[PET-MAD-S 1.6 (machine-learned potential)] Ti4C3N (Pm-3m, no. 221), under biaxial strain of +1.6% in the (001) plane: energy difference ΔE with respect to the unstrained lattice = 8.770 meV atom⁻¹, average in-plane stress (tensile positive) = 8.468 GPa
[PBE] B2NP (P3m1, no. 156): elastic stiffness constant C13 = 51.98 GPa, elastic stiffness constant C33 = 641.2 GPa, elastic stiffness constant C44 = 168.9 GPa
[r²SCAN] TaRbCs2Se8 (I-42m, no. 121): electron effective mass m* = 0.90 m_e
[PET-MAD-S 1.6 (machine-learned potential)] AgCu2Sn (R3m): E_f = 0.12 eV per atom
[PET-OMAD-S (machine-learned potential)] ordered InAs0.5P0.5 (P-4m2, no. 115), under biaxial strain of +2.4% in the (001) plane: min. optical phonon freq. at Γ (imag. as negative) = 60.05 cm⁻¹
[rigid-ion Morse (force field)] Ni2MgO3 (P-3m1, no. 164), under biaxial strain of -2% in the (0001) plane: min. optical phonon freq. at Γ (imag. as negative) = 156.7 cm⁻¹
[GFN1-xTB (tight binding)] ordered Si2.5Ge0.5N4 (Cc, no. 9), under biaxial strain of +1% in the (001) plane: electron effective mass m* = 1.10 m_e
[SCAN] ω-Ti: near-Fermi-level density of states (DOS, window half-width ≈ 0.2 eV) = 0.820 states/eV per atom, mean magnitude of the group velocity on the Fermi surface = 2.302 10⁵ m/s